Computed values

compound, system, theory, remark, cation ⟨q_Bader⟩ in cation layer 7 [e], cation ⟨q_Bader⟩ in cation layer 8 [e]
(001)-oriented polar orthorhombic ZrO2 (space group Pca2_1) between short-circuited (110)-oriented iridium electrodes, "8 cation planes thick, fcc Ir strained to fit the film, abrupt single-domain model, polarization counted from cubic fluorite, polarized from bottom to top, with one O moved from the film's outermost layer into the electrode at the bottom interface, one per 80 Å², neutral cell, planes counted from the interface that the polarization points away from", r2SCAN+rVV10, not checked against measurements, 2.68, 2.45